r²SCAN+rVV10 run on La2YSb3 (space group #12) finished: ρ × λ (worst axis) = 134 ×10⁻¹⁶ Ω m²
r2SCAN run on PtS-type platinum(II) oxide finished: ρ × λ (worst axis) = 192 ×10⁻¹⁶ Ω m²